DFT results

At the PBE0 level, Cs2LiAlCl6 in Fm-3m shows a formation energy of -1.94 eV per atom.
According to PBE, EuMoN2 in R-3m has a formation energy of -0.72 eV per atom.
At the r2SCAN+U level, CuMnMoO5 in C2/c shows a formation energy of -1.64 eV per atom.
According to r2SCAN+rVV10, Li3LaFeN3 in R-3 has a formation energy of -0.77 eV per atom.